Computed values

Formula; Symmetry; Case; Theory; Result
HfSnS₄; P3m1; -0.75% equibiaxial strain in (0001); vdW-DF-C09; "energy relative to the unstrained cell 1.284 meV/atom; mean in-plane stress, positive in tension -1.241 GPa"
In4AlN5; R3m; -1.5% uniaxial strain along [1-100]; DFT (r2SCAN); "energy relative to the unstrained cell 1.690 meV/atom; uniaxial stress, positive in tension -2.444 GPa"